DFT results

With LDA on r2SCAN+rVV10 geometries, we obtain for a shorted capacitor of polar (Pca21) Hf0.5Zr0.5O2 (001) between Ti(0001) electrodes (8 cation planes thick, ordered alloy, hcp Ti strained to fit the film, abrupt single-domain model, polarization counted from cubic fluorite, polarized from bottom to top, with one O moved from the film's outermost layer into the electrode at the bottom interface, one per 79 Å², neutral cell) (remark: the same calculation in r2SCAN+rVV10 missed its lab check; the film became distorted at an interface) a total-energy change for uptake of that oxygen atom by the electrode of -0.15 eV.
With LDA on r2SCAN+rVV10 geometries, we obtain for a ferroelectric Pca2_1 ZrO2(001) film sandwiched between Mo(110) electrodes under short-circuit conditions (8 cation planes thick, bcc Mo strained to fit the film, abrupt single-domain model, polarization counted from cubic fluorite, with 1 O added for each outermost cation at its top interface, polarized away from the top interface) (remark: not checked against measurements) an n-type Schottky barrier shift at the top interface with respect to the stoichiometric case of 0.21 eV.
With RPBE//rev-vdW-DF2, we obtain for the step in which adsorbed Ir(CH2CHCH2)2 and adsorbed H react to give adsorbed Ir(CH2CHCH2) and adsorbed CH3CHCH2 on Ir(100) (remark: this method puts whole depositions too far uphill) a reaction energy with each species adsorbed separately of 0.11 eV.
Calculations on Cl_O–Ta_Zr in m-zirconium oxide (charge 0, spin 1, on the O site with 3 Zr at a mean 2.09 Å, about C1 symmetry, nucleus: Cl with 1 Ta at 2.36 Å, 2 Zr at 2.44 to 2.61 Å and 3 O at 2.65 to 2.71 Å, part of the defect, 2.36 Å from the atom with the most spin) with r2SCAN on HSE06 geometries (remark: the sign means little, as η is near 1) yield a ³⁵Cl NQCC of 11.2 MHz.
With r2SCAN+rVV10, we obtain for the band of the bend of OH bonded to two Al and Ti (mixed with the bend of OH bonded to two Al; the 3rd highest in wavenumber of 4 such; one mode per cell) at the reacting site after the step O-SiMe3* + TiCl4 → O-TiCl3* + SiMe3Cl (earlier: SiMe3(NMe2) binds at O-H and loses NMe2 as HNMe2) on hydroxylated α-Al2O3(0001), with 15.3 bridging OH per nm² (1.4 nm² cell) (remark: not checked against measurements; the product may have lower forms) an out-of-plane IR intensity per cell of 100 km/mol.
Calculations on an O atom (of a hydroxyl; neighbours Zn at 2.01 Å (which has 4 O), Ga at 2.15 Å (5 O), In at 2.30 Å (5 O); H at 0.993 Å; 0.99 Å from the defect) at interstitial H (charge +1; as a hydroxyl; nearest metals Zn at 2.5 Å, Ga at 2.6 Å, Zn at 2.6 Å, In at 2.6 Å and In at 2.8 Å) in InGaZnO4 (amorphous, low density, 4.75 g/cm³) (1 eV broadening, energy scale calibrated to ZnO's measured peak) with r2SCAN with half a core hole (remark: such values missed their lab check; a learned potential made the glass) yield a leading-edge position of the O K-edge XAS at σ_abs = 0.25 Mb of 533.80 eV, a centroid energy of the O K-edge absorption spectrum between 528 and 548 eV of 539.96 eV, a photon energy of the 1st of 2 absorption maxima at the oxygen K edge of 535.4 eV and an O K-edge XAS peak position (peak 2 of 2) of 539.8 eV.
With r2SCAN+rVV10 on r2SCAN geometries, we obtain for an extra Sn atom in amorphous Ta2O5 (charge +2, mean over cells) (remark: not checked against measurements; a learned potential made the glass) a diffusion barrier for 10 Å of travel starting at the global-minimum site of 2.79 eV.
Calculations on one impact of a neutral 25 eV Ar atom on clean Ru(0001) (incident along the normal, on a line that passes 1.49 Å from Ru at the top and 1.54 Å from Ru at the top, slab at 0 K) with r2SCAN molecular dynamics (remark: one trajectory, not a mean) yield an exit energy of the reflected Ar of 2.99 eV, an E_out/Ein for reflected Ar of 12.0 %, an exit angle of the scattered Ar from the surface normal of 5 degrees and a deflection angle of the reflected Ar from its incoming direction of 175 degrees.
Calculations on a surface Si atom (bonded to 3 Si, and to Si of the adsorbate; level with the adsorbate-free surface's top heavy atom) beside reacted SiH2 (turned into SiH3 (with H from the slab, on Si)) on hydrogen-terminated silicon (111) with one hydrogen atom on each outermost silicon atom (coverage 0.87 per nm²) with HSE06 ΔSCF on r2SCAN+rVV10 geometries (remark: its lab check passed, but had no case like this; other products may be lower) yield a Si 2p3/2 binding energy (referenced to the vacuum level of the adsorbate-free surface, calibrated to one measured line) of 104.07 eV and an EB(Si 2p3/2) − EB(substrate Si 2p3/2) of 0.01 eV.
With RPBE//r2SCAN+rVV10, we obtain for the reaction NH3(g) + CH3* → NH2* + CH4(g) (exchange with a surface group; the molecule's H atom bonds to the surface group's C atom, and the rest of the molecule stays on the surface) at a surface Ga atom on otherwise clean GaN(10-10) (a neighbouring N bears H, 1.32 nm² cell) (remark: not checked against measurements) a ΔE_ads before reaction (negative if bound) of -0.99 eV, an energy of reaction between isolated reactants and isolated products of -0.40 eV, a ΔE_rxn from the separated reactants to the adsorbed products, prior to desorption of -0.24 eV and a product desorption energy of -0.16 eV.
With r2SCAN on HSE06 geometries, we obtain for C on Si's site next to O on C's site in 4H-SiC in P63mc (4H polytype, charge +1, spin 1/2, on the hexagonal site of C and the quasi-cubic site of Si, about Cs symmetry, nucleus: Si with 4 C at 1.87 to 1.93 Å, 3.04 Å from the atom with the most spin, mean of 2 alike) (remark: the isotropic part lacks core polarization) a Fermi-contact hyperfine coupling a for silicon-29 of -17.3 MHz and a silicon-29 dipolar hyperfine coupling constant (A∥ − A_iso)/2 of -2.29 MHz.
With r2SCAN+rVV10, we obtain for the etch step (*Ge)2(*GeI)GeI + H2O(g) → (*Ge)2GeI(OH) + *GeHI (H2O breaking the Ge-Ge dimer bond) on Ge(100)-(2×1), with one I on each dimer atom (1.28 nm² cell) (remark: not checked against measurements) an adsorption energy of the reactant in the initial state, negative when bound of -0.21 eV and a product energy with respect to the separated reactants of 1.09 eV.